Simulation summary

When C on O's site next to Mg on Zr's site in monoclinic ZrO2 (P21/c) (charge +1, spin 1/2, on the O site with 3 Zr at a mean 2.09 Å, about C1 symmetry, nucleus: Zr with 7 O at 2.10 to 2.20 Å, 3.36 Å from the atom with the most spin) is calculated with r2SCAN on HSE06 geometries (remark: this charge is never the stable one; the isotropic part lacks core polarization; in a test radical the isotropic part was over 25% off the all-electron value), the b(⁹¹Zr) (axial hf coupling, A∥ = a + 2b) is -1.29 MHz.